{"formula": "CsBrF2", "sg": "P63/mmc", "xc": "BLYP", "conduction-band effective mass [m_0]": 1.25}
{"formula": "trigonal NaSrSbCl6", "sg": "P312, No. 149", "xc": "r²SCAN", "conduction-band effective mass [m_0]": 1.20}
{"formula": "monoclinic BeCd3Zn6S10", "sg": "Pm, No. 6", "xc": "r²SCAN", "conduction-band effective mass [m_0]": 0.20}
{"formula": "trigonal RhC6N6H3", "sg": "P-31m, No. 162", "case": "under biaxial strain of -1.2% in the (0001) plane", "xc": "rVV10", "remark": "doubtful: the result may have an error that comes from the set-up or the analysis", "conduction-band effective mass [m_0]": 2.13}
{"formula": "Na2CdSiSeS3", "sg": "P2", "xc": "GGA-PBEsol", "conduction-band effective mass [m_0]": 0.26}
{"formula": "rhombohedral CsCuF6", "sg": "R-3, No. 148", "xc": "HSE", "remark": "doubtful: the cell may not be fully relaxed", "conduction-band effective mass [m_0]": 3.62}
{"formula": "Ba2LuBiO6", "sg": "C2/m", "xc": "PBEsol+D3(BJ)", "conduction-band effective mass [m_0]": 0.34}
{"formula": "zinc blende beryllium telluride", "case": "uniaxial strain ∥ [110]: -2.4%", "xc": "WC", "conduction-band effective mass [m_0]": 0.35}
{"formula": "monoclinic C3H6S", "sg": "P2_1/c, No. 14", "case": "external pressure of 3 GPa", "xc": "HISS", "conduction-band effective mass [m_0]": 4.20}
{"formula": "orthorhombic SPF3", "sg": "Pnma, No. 62", "xc": "vdW-DF-cx", "conduction-band effective mass [m_0]": 1.95}
{"formula": "monoclinic ordered In0.5Al0.5P0.75Sb0.25", "sg": "Cm, No. 8", "xc": "r²SCAN", "conduction-band effective mass [m_0]": 0.17}
{"formula": "rhombohedral Be2Mg3Se2Te3", "sg": "R3m, No. 160", "case": "under biaxial strain of -1% in the (0001) plane", "xc": "HSE", "conduction-band effective mass [m_0]": 0.24}
{"formula": "BeCd3S4", "sg": "I-42m", "case": "+2% uniaxial strain along [110], other dimensions held", "xc": "r²SCAN", "conduction-band effective mass [m_0]": 0.20}
{"formula": "high-temperature La2WO6", "case": "under biaxial strain of -2.25% in the (001) plane", "xc": "HSE", "conduction-band effective mass [m_0]": 1.37}
{"formula": "Sr2MnO3", "sg": "C2/c", "case": "-2% biaxial strain in the (001) plane", "xc": "r²SCAN", "remark": "not the ground state", "conduction-band effective mass [m_0]": 0.79}
{"formula": "rhombohedral ordered Sr0.5Ca0.5SO4", "sg": "R-3, No. 148", "case": "uniaxial strain ∥ [0001]: +1.6%", "xc": "r²SCAN", "conduction-band effective mass [m_0]": 0.49}
{"formula": "InAlSb2", "sg": "R3m", "xc": "mBJ", "conduction-band effective mass [m_0]": 0.08}
{"formula": "triclinic C14H12N2O4", "sg": "P-1, No. 2", "case": "under biaxial strain of +0.8% in the (001) plane", "xc": "HSE06+D3", "remark": "doubtful: the cell may not be fully relaxed", "conduction-band effective mass [m_0]": 2.60}
{"formula": "cubic Sr4Ga6O12S", "sg": "I-43m, No. 217", "case": "ε_biax = +2.25% in the (001) plane, all other strains zero", "xc": "r²SCAN", "conduction-band effective mass [m_0]": 0.41}
{"formula": "trigonal TlMgBiI6", "sg": "P312, No. 149", "xc": "r²SCAN", "conduction-band effective mass [m_0]": 1.17}
{"formula": "cubic Cs2PbHgCl6", "sg": "Fm-3m, No. 225", "case": "uniaxial strain ∥ [111]: -1.2%", "xc": "HSE", "remark": "doubtful", "conduction-band effective mass [m_0]": 0.29}
{"formula": "orthorhombic Cu2Bi2TiO4SeS", "sg": "Cmcm, No. 63", "xc": "r²SCAN", "remark": "doubtful: the gap is so narrow that the bands may be inverted", "conduction-band effective mass [m_0]": 1.94}
{"formula": "Mg2Hg3ZnS6", "sg": "P3m1", "case": "at 0.5 GPa", "xc": "r²SCAN", "conduction-band effective mass [m_0]": 0.14}
{"formula": "gamma-tellurium dioxide", "case": "uniaxial strain ∥ [001]: +2%", "xc": "GGA-PBEsol", "conduction-band effective mass [m_0]": 0.58}